Calculated properties

formula, system, method, remark, solute segregation energy to the lowest-energy site from a substitutional site in bulk Ru (negative if bound) [eV]
Zn solute at the (11-23)[1-100] symmetrical tilt grain boundary in hcp Ru, one solute atom per 0.83 nm², r2SCAN, this method missed its lab check, -0.92